Simulation summary

## the reaction CH2CHCH2O* → CH2CHCHO* + H* on Rh(111)
r2SCAN+rVV10//rev-vdW-DF2 results
remark: the same calculation in rev-vdW-DF2 missed its lab check; the slab's lower magnetic state isn't used
intrinsic activation energy of the surface step, from the adsorbed reactant: 0.21 eV

## MoO$_2$Br$_2$* → MoOBr$_2$* + O* on Mo(110) precovered with 3.6 Br/nm², lateral cell area: 1.12 nm²
r2SCAN+rVV10//rev-vdW-DF2 results
remark: the same calculation in rev-vdW-DF2 missed its lab check on clean surfaces' barriers; the layer rearranges into a higher form than its reference, and a lower one may exist; it may split as it lands
intrinsic activation energy of the surface step, from the adsorbed reactant: 0.82 eV

## reaction RuO(dmpd)* → Ru(dmpd)* + O* on Ru(10-15), dmpd: 2,4-dimethylpentadienyl
optB88-vdW//rev-vdW-DF2 results
remark: the same calculation in rev-vdW-DF2 missed its lab check; the barrier may be too low, as DFT didn't follow the whole path
intrinsic activation energy of the surface step, from the adsorbed reactant: 0.43 eV